DFT results

Q: What does HSEsol give for zinc-blende InSb in F-43m?
A: The elastic constant C33 is 71.4 GPa, the elastic constant C44 is 33.6 GPa and the elastic constant C66 is 33.6 GPa.
Measurements on it find a C44 of 30.2 GPa (cubic, single crystal, 298 K).